Task: estimate the HSE06 on r²SCAN geometries result for an O atom (bonded to 2 In and 2 Zn; 2.59 Å from the defect) at an O vacancy with one H 3.4 Å away (charge -1; as H on metal; the missing O was bonded to 4 Zn; the metals nearest to the vacant site are In at 1.8 Å, Zn at 1.9 Å, Zn at 1.9 Å, Zn at 2.7 Å and Zn at 3.1 Å) in a-In-Zn-O (cation ratio In:Zn = 1:3) (remark: such values missed their lab check; a learned potential made the glass; it may ionize in a larger cell; metals trap two of the electrons, and in HSE06 such forms are almost never as stable as charge +1; the sign means little, as η is near 1).
Answer: nuclear quadrupole coupling constant C_Q of ¹⁷O -2.86 MHz

Q: What does r²SCAN ΔSCF on r²SCAN+rVV10 geometries give for a surface O atom (bonded to H and Ga, and to Ga of the adsorbate; 0.3 Å below the adsorbate-free surface's top heavy atom) beside the adsorbed product of the step O-GaEt2* + N2O → O-GaEt(OEt)* + N2 (earlier: GaEt3 binds at O-H and loses Et as C2H6) on hydroxylated β-Ga2O3(010), with 5.8 terminal OH and 5.8 bridging OH per nm² (coverage 0.73 per nm²) (remark: its lab check passed, but had no case like this; the product may have lower forms)?
A: The EB(O 1s) (adsorbate-free surface E_vac = 0, calibrated to one experimental line) is 537.84 eV, the O 1s core-level shift with respect to the substrate line is 2.10 eV, the initial-state component of the O 1s binding energy shift with respect to the substrate line is 1.24 eV and the final-state relaxation term in BE(O 1s) − BE(substrate O 1s) is 0.86 eV.

Q: What does CCSD(T)//ωB97X-D3(BJ) give for the gas-phase ion-pair formation e⁻ + BCl2(OSiMe3) → BCl2⁺ + OSiMe3⁻ + e⁻ (remark: not checked against measurements)?
A: The thermochemical onset at 0 K is 10.85 eV.

Q: What does DFT-r2SCAN give for interstitial H in cubic Sc2O3 (space group Ia-3) (charge -1, C3 symmetry, local vibrational mode: the 2nd highest of 2)?
A: The Δω_harm (H→D at the defect) is -229.5 cm⁻¹ and the harmonic H/D frequency ratio with the defect's H replaced by D is 1.312.

Q: What does HSE06 ΔSCF on r²SCAN+rVV10 geometries give for a Cl atom (bonded to Si, and to Al of the surface) of intact adsorbed SiH2Cl2 on Al2O3 (amorphous, bare surface) (coverage 0.90 × 10¹⁴ cm⁻²) (remark: its lab check passed, but had no case like this; one small patch, and a learned potential made the glass; at best metastable, as a reacted form is lower)?
A: The EB(Cl 2p3/2) (adsorbate-free surface E_vac = 0, calibrated to one experimental line) is 206.82 eV.

Task: estimate the transition-state theory on PBEsol with r²SCAN+rVV10's prefactor result for Cr_1 on clean GaN(10-10) (remark: the same calculation in r2SCAN+rVV10 missed its lab check on barriers; the adatom is metastable, as it's lower once it enters or rearranges the surface; assumes that the spin changes freely along the path; the prefactor is assumed, and may be tenfold off).
Answer: hop frequency per pathway in the easiest direction at 25 °C 8.6e+06 s⁻¹, hop frequency per pathway in the easiest direction at 100 °C 1.4e+08 s⁻¹, hop frequency per pathway in the easiest direction at 250 °C 3.3e+09 s⁻¹ and hop frequency per pathway in the easiest direction at 400 °C 1.9e+10 s⁻¹

Task: estimate the rev-vdW-DF2 result for a heterobilayer with PtSe2 on top of polar CuGaP2Se6 (polar layer strained to fit √3×√3 on 1×1 cells rotated by 30°, upon reversing its dipole from pointing away from PtSe2 to pointing toward it) (remark: not checked against measurements).
Answer: Δ[φ(vacuum above) − φ(vacuum below)] 0.723 V, change in the PtSe2 conduction band edge measured from the polar layer's conduction band edge -0.660 eV and change in the site-averaged electrostatic potential difference (PtSe2 minus polar layer) 0.451 V

Q: What does DFT-HSE06 give for N on O's site next to Zn on In's site in bixbyite In2O3 (space group Ia-3) (charge +1, spin 1/2, on the In site with 6 O at a mean 2.19 Å, about C1 symmetry, nucleus: In with 5 O at 2.12 to 2.24 Å and 1 N at 2.29 Å, 2.29 Å from the atom with the most spin)?
A: The local spin population from Voronoi analysis is -0.002 electrons, the PAW-sphere s spin population of the atom is -0.004 electrons, the Np↑ − Np↓ in the atom's PAW sphere is -0.002 electrons and the d-orbital spin population in the atom's PAW sphere is 0.002 electrons.

Task: estimate the PBE0-D3(BJ)//ωB97X-D3(BJ) result for the gas-phase dissociation Pt(CO)2(thf) → Pt(CO)(thf) + CO (thf: tetrahydrofuran) (remark: not checked against measurements).
Answer: bond dissociation energy at 0 K 0.98 eV

Q: What does DFT-r2SCAN give for Pd dissolved in Nb4N3 (space group I4/mmm, No. 139) (Δμi ≤ 0 and vacancy E_f ≥ 0 as the only bounds on the rich limits, no limits from other compounds) (remark: not checked against measurements)?
A: The Q_int (equilibrium, Nb-rich, from the most stable site) is 4.84 eV and the Q_int (equilibrium, N-rich, from the most stable site) is 6.47 eV.

Q: What does DFT-r2SCAN give for the Al–Al complex (AlSi–AlSi) in Si2N2O (space group Cmc21, No. 36) (ground-state configuration in each charge state) (remark: not checked against measurements)?
A: The defect relaxation volume for q = 0 is 13.8 Å^3.

Task: estimate the LDA on PBEsol geometries result for random substitution of aluminum by indium in NiAl (space group Pm-3m, No. 221) (defect-to-lattice-site ratio 6.1:100, corresponding to 12% of the aluminum positions).
Answer: density of states at the Fermi level 0.39 states/(eV atom)

Q: What does DFT-r2SCAN give for a Pt dopant on a Zn site (PtZn) in wurtzite ZnO (space group P63mc, No. 186) (N↑ − N↓ equivalent to 0 μB at q = 0 and 1 μB at q = -1, higher-lying local minimum at q = 0) (remark: one charge would lose its carrier to a band; from an extrapolated curve; such barriers missed their lab check, and real ones can be far lower)?
A: The Marcus-theory energy barrier to electron capture, initial charge 0 is 0.17 eV and the hole capture barrier from Marcus theory (initial charge state -1) is 0.13 eV.

Q: What does DFT-r2SCAN give for a regular Si-Si bond with added 2 H near the interface of SiO2 on Si0.5Ge0.5(001) strained to Si (1.6 Å into the Si0.5Ge0.5 from interface 1) (remark: one site in one model; includes a wider rearrangement of the stack; its depth differs with its charge; not checked against measurements)?
A: The −ΔE for the capture of 2 free H atoms, with q = 0 before and after capture is 4.54 eV, the binding energy w.r.t. 2 gas-phase H atoms (positive when bound), Fermi level at the valence band edge of Si0.5Ge0.5 is 4.54 eV, the binding energy relative to 2 free H atoms (positive if bound), Fermi level at mid-gap of Si0.5Ge0.5 is 4.54 eV and the binding energy relative to 2 free H atoms (positive if bound), Fermi level at the CBM of Si0.5Ge0.5 is 4.54 eV.

Q: What does PBEsol on HSE06 geometries give for Al on C's site next to S on C's site in C (space group Fd-3m) (charge 0, spin 1/2, about Cs symmetry, nucleus: Al with 6 C at 1.74 to 2.33 Å and 1 S at 2.01 Å, part of the defect, 2.01 Å from the atom with the most spin) (remark: the isotropic part lacks core polarization)?
A: The ²⁷Al Fermi contact coupling A_iso is 5.89 MHz and the ²⁷Al anisotropic hyperfine constant b (A∥ = a + 2b) is -0.17 MHz.

Task: estimate the transition-state theory on PBEsol with r²SCAN+rVV10's prefactor result for S_1 on clean InP(110) (remark: the same calculation in r2SCAN+rVV10 missed its lab check on barriers; probably depends on the cell's size).
Answer: k_hop,2 per path, second-easiest direction (T = 25 °C) 0.13 s⁻¹, k_hop,2 per path, second-easiest direction (T = 100 °C) 68 s⁻¹, k_hop,2 per path, second-easiest direction (T = 250 °C) 84000 s⁻¹ and k_hop,2 per path, second-easiest direction (T = 400 °C) 4.4e+06 s⁻¹

Q: What does DFT-r2SCAN give for N-on-O substitutional defect near the amorphous HfO2/amorphous In3GaZn2O8 heterointerface (a-In3GaZn2O8 side, 0.5 Å from interface 1, local coordination 1 Ga + 1 Hf + 1 Zn) (remark: one site in one model; includes a wider rearrangement of the stack; not converged with the cell's size; its depth differs with its charge; the same calculation in HSE06 missed its lab check)?
A: The spacing of the (q/q−1) and (q+1/q) charge transition levels, U_eff = ε(q/q−1) − ε(q+1/q), at q = +4 is -0.62 eV and the spacing of the (q/q−1) and (q+1/q) charge transition levels, U_eff = ε(q/q−1) − ε(q+1/q), at q = +3 is 0.44 eV.

Q: What does DFT-PBEsol give for a single F adatom on monolayer MoTe2 (remark: not checked against measurements)?
A: The adsorption energy referenced to the isolated gas-phase atom (negative if bound) is -2.683 eV.

Q: What does rev-vdW-DF2 give for the band of the twist of NH2 bonded to Hf and Si (mixed with the wag of NH2 bonded to Hf and Si; the higher in wavenumber of 2 such; one mode per cell) at the reacting site after the step N-HfCl(NH2)2* + NH3 → N-Hf(NH2)3* + HCl (earlier: HfCl4 binds at N-H and loses Cl as HCl, then NH3 replaces the grafted group's Cl with NH2, releasing HCl (twice)) on (0001) surface of β-Si3N4 bearing 6.0 NH2 and 6.0 NH per square nanometer (A_cell = 1.5 nm²) (remark: not checked against measurements; the product may have lower forms)?
A: The integrated IR absorption intensity per cell, polarised along the surface normal is 3.1 km/mol.

Task: estimate the DFT-r2SCAN result for an O vacancy close to the SiO2/Al0.25Ga0.75N interface for the two polar orientations of Al0.25Ga0.75N (1.8 Angstrom into the amorphous SiO2 layer from interface 2, the N-face (000-1) Al0.25Ga0.75N/SiO2 interface, site bonded to 1 Ga, 1 Si) (remark: one site in one model; the defect moves or rebonds away from this site; not converged with the cell's size; the same calculation in HSE06 missed its lab check).
Answer: spacing of the (q/q−1) and (q+1/q) charge transition levels, U_eff = ε(q/q−1) − ε(q+1/q), at q = +1 -1.59 eV

Q: What does r²SCAN-D4//ωB97X-D3(BJ) give for the gas-phase reaction SnF(hmds) + e⁻ → SnF + hmds⁻ (hmds: bis(trimethylsilyl)amido) (remark: not checked against measurements)?
A: The thermochemical onset at 0 K is 0.96 eV.

Q: What does rev-vdW-DF2 on r²SCAN+rVV10 geometries give for the reaction W-O + H2S → W-SH + H-O of one molecule with one W-O bond in WO3 in non-crystalline form (mean from a sample of 3 typical bonds) (remark: the same calculation in r2SCAN+rVV10 missed its lab check on reaction energies; a learned potential made the glass; its cells are open ones, with large voids; the search is unsure in glasses with a metal; at some sites the attacked bond doesn't fully break)?
A: The energy of reaction from the separated gas molecule and glass, negative when energetically favored is 0.00 eV.

Q: What does r²SCAN+rVV10 give for P21/c HfO2 with 6.25% of the cations replaced by Y and 6.25% by P (0 GPa, Hf28Y2P2O64 quasirandom supercell, single configuration)?
A: The β angle is 99.9 ° and the unit-cell volume per cation site is 34.92 Å^3.

Task: estimate the DFT-r2SCAN result for a Ga atom (with a share of the trapped electrons; neighbours O at 1.89, 1.90 and 1.90 Å; nearest metal In at 2.70 Å; 1.47 Å from the defect) at an O vacancy (charge 0; the missing O was bonded to 1 In and 2 Ga; nearest metals Ga at 1.5 Å, In at 1.5 Å, Ga at 2.5 Å, Ga at 3.3 Å and In at 3.4 Å) in a-In-Ga-O (cation ratio In:Ga = 1:2) (remark: not checked against measurements; a learned potential made the glass; with the core hole its sign may differ).
Answer: initial-state contribution to the Ga 1s binding energy shift from the average over Ga atoms in the defect-free film -0.04 eV and initial-state ΔBE(Ga 1s) vs. the same atom without the defect 0.08 eV